Computed values

## AlIn₅As₆ in Cm, monoclinic, uniaxial strain ∥ [010]: +2%, transverse dimensions constant
PBE+D3(BJ) results
energy relative to the unstrained cell: 3.229 meV/atom
uniaxial stress, positive in tension: 1.860 GPa

## ordered Ge₀.₅Si₀.₅N in P3m1, trigonal
PBE+D3(BJ) results
mean electron mass: 0.51 m_e

## alpha-Ti, uniaxially strained by +2.25% along [0001]
PBEsol results
remark: without LO-TO splitting
top optical phonon: 178 cm-1

## Si₂CGe in Pm, monoclinic, under biaxial strain of -1.5% in the (001) plane
PBEsol results
longest distance from C to its first shell of neighbours: 1.978 Å
strain normal to the (001) plane: 0.830 %